r2SCAN gives hexagonal Ni<sub>2</sub>FeGd (space group P6<sub>3</sub>/mmc) a formation energy of -0.24 eV per atom.
HSE06 gives Pd3Pt5Se8 (space group P-4) a cell volume per atom of 19.7 Å³ per atom.
r²SCAN+rVV10 gives a (100) slab of tetragonal PtBa<sub>4</sub>P<sub>2</sub> (space group I-42d) a surface energy σ of 0.68 J m⁻².
r2SCAN predicts that Co2Ga3 (space group P-3m1) (remark: the magnetic order is undecided) has a net magnetization of 0.26 μB/atom.